Computed values

Q: What does r²SCAN give for a LaMnSi2(170) slab (#63)?
A: The surface energy per unit area is 1.19 J/m^2.

Q: What does r²SCAN give for a ZrNb5C5(101) slab (#12)?
A: The surface energy per unit area is 1.89 J/m^2.

Q: What does r²SCAN give for the (012) surface of Ir2Si (Pnma)?
A: The surface energy per unit area is 2.25 J/m^2.

Q: What does r²SCAN give for a Ti8O13(10-11) slab (#148)?
A: The surface energy per unit area is 0.95 J/m^2.